DFT results

Crystal; System; Theory; Remark; E_B(Zn 2p3/2) − E_B(substrate Zn 2p3/2) [eV]
bare a-InGaZnO4 surface; "surface Zn atom (bonded to 3 O, and to Xe of the adsorbate; 1.9 Å below the adsorbate-free surface's top heavy atom) beside reacted XeF2 (split into Xe (on Zn) and 2 × F (on Ga)), surface coverage 0.86 nm⁻²"; PBEsol ΔSCF on r²SCAN+rVV10 geometries; "its lab check passed, but had no case like this; one small patch, and a learned potential made the glass; other products may be lower"; 0.55